{"formula": "clean Ir(111) surface", "case": "band of the bend of CH bonded to two C and Co (mixed with the C-C stretch of CH bonded to two C and Co; the 3rd highest in wavenumber of 6 such; 2 modes per cell) at the reacting site after the step CoCp(CO)2 → Co(C5H5)(CO)* + CO*, 1.0 nm² surface cell", "xc": "DFT (PBEsol)", "remark": "not checked against measurements; the product may have lower forms", "I_IR per cell (E ⊥ surface) [km/mol]": 0.8}
{"formula": "hydroxylated α-cristobalite SiO2(101) (single silanols, 4.9 OH/nm²)", "case": "band of the rock of CH3 bonded to C (the higher in wavenumber of 2 such; one mode per cell) at the reacting site after the step O-H* + Hf(MeCp)2Me(OMe) → O-Hf(MeCp)Me(OMe)* + MeCpH, 1.6 nm² surface cell", "xc": "rev-vdW-DF2", "remark": "not checked against measurements; the product may have lower forms", "I_IR per cell (E ⊥ surface) [km/mol]": 1.0}
{"formula": "H2S-covered zinc-blende ZnS(110) (one molecule per topmost Zn, degree of dissociation into SH and H equal to 1/3)", "case": "band of the wag of SH2 bonded to Zn (mixed with the rock of SH2 bonded to Zn; the higher in wavenumber of 2 such; one mode per cell) at the reacting site after the step S-H* + HfCl4 → S-HfCl3* + HCl, 1.2 nm² surface cell", "xc": "DFT (PBEsol)", "remark": "not checked against measurements; the product may have lower forms; rough, from few k-points", "integrated IR absorption intensity per cell, summed over both in-plane polarisations [km/mol]": 3.4}
{"formula": "Si0.5Ge0.5(100), with OH on each dimer's Si and H on its Ge, on alternate sides of the row", "case": "band of the bend of OH bonded to Si (mixed with the Si-O stretch of OH bonded to Si; motion of the slab's own bonds; one mode per cell), 1.2 nm² surface cell", "xc": "rev-vdW-DF2", "remark": "not checked against measurements; one random arrangement of the alloy", "I_IR per cell (E ⊥ surface) [km/mol]": 19}